Computed values

h-boron nitride in #194, (0001) biaxial strain, ε = +2% / rev-vdW-DF2 / strain perpendicular to the (0001) plane: 0.324 %
hexagonal LuPdIn in #189, (0001) biaxial strain, ε = -2% / DFT (r2SCAN) / strain perpendicular to the (0001) plane: 2.664 %
PdNiGe in P3m1, -0.8% biaxial strain in the (0001) plane / DFT-PBE / strain perpendicular to the (0001) plane: 2.012 %
rhombohedral ScInO3 in #161, (0001) biaxial strain, ε = -3% / DFT-PBE / strain perpendicular to the (0001) plane: 3.004 %
ZrTi4V2N7 in R3m, +1% biaxial strain in the (0001) plane / DFT-PBE / strain perpendicular to the (0001) plane: -0.769 %
hexagonal Zn4InGaO7 in #194, (0001) biaxial strain, ε = +2.4% / DFT-PBE / strain perpendicular to the (0001) plane: -2.038 %
hexagonal LaPt3Ga2 in #191, (0001) biaxial strain, ε = +2% / DFT (r2SCAN) / strain perpendicular to the (0001) plane: -1.424 %
trigonal HfSnS2Se2 in #156, (0001) biaxial strain, ε = -2.4% / PBE+D3(BJ) / strain perpendicular to the (0001) plane: 1.316 %
rhombohedral KCu4As2 in #166, (0001) biaxial strain, ε = +3% / DFT-PBE / strain perpendicular to the (0001) plane: -1.570 %
HgGaSn2O6 in R3, +2% biaxial strain in the (0001) plane / DFT-PBEsol / strain perpendicular to the (0001) plane: -2.105 %
rhombohedral WTi2V2C5 in #160, (0001) biaxial strain, ε = +1.6% / DFT-PBE / strain perpendicular to the (0001) plane: -0.981 %
trigonal ordered MoS0.5SeTe0.5 in #156, (0001) biaxial strain, ε = -0.8% / PBE+D3(BJ) / strain perpendicular to the (0001) plane: 0.328 %
Mg2ZnO3 in P3m1, +1.6% biaxial strain in the (0001) plane / DFT (LDA) / strain perpendicular to the (0001) plane: -2.502 %
trigonal germanium carbide in #156, (0001) biaxial strain, ε = -3% / DFT (r2SCAN) / strain perpendicular to the (0001) plane: 0.686 %
hexagonal magnesium sulfide in #186, (0001) biaxial strain, ε = +1.5% / DFT-PBEsol / strain perpendicular to the (0001) plane: -1.333 %
α-tantalum hemicarbide in #164, (0001) biaxial strain, ε = -2% / DFT-PBEsol / strain perpendicular to the (0001) plane: 1.177 %
CdI2-type magnesium iodide, (0001) biaxial strain, ε = +1% / PBE+D3(BJ) / strain perpendicular to the (0001) plane: -0.565 %
hexagonal ordered InSe0.5S0.5 in #187, (0001) biaxial strain, ε = +1% / PBE+D3(BJ) / strain perpendicular to the (0001) plane: -0.709 %
trigonal Hf2ZrSSe5 in #156, (0001) biaxial strain, ε = +1.6% / PBE+D3(BJ) / strain perpendicular to the (0001) plane: -0.648 %
trigonal WMo2N3 in #164, (0001) biaxial strain, ε = +0.8% / DFT-PBEsol / strain perpendicular to the (0001) plane: -0.457 %
CrTiSiN in R3m, +2% biaxial strain in the (0001) plane / DFT-PBEsol / strain perpendicular to the (0001) plane: -1.676 %
LiNa2CuSe2 in P-6m2, +1% biaxial strain in the (0001) plane / DFT-PBEsol / strain perpendicular to the (0001) plane: -1.086 %
ferroelectric LiTaO3 in R3c, +2.25% biaxial strain in the (0001) plane / DFT-PBEsol / strain perpendicular to the (0001) plane: -1.310 %
trigonal ordered Mg0.25Zn0.75O in #156, (0001) biaxial strain, ε = -0.5% / DFT-PBE / strain perpendicular to the (0001) plane: 0.485 %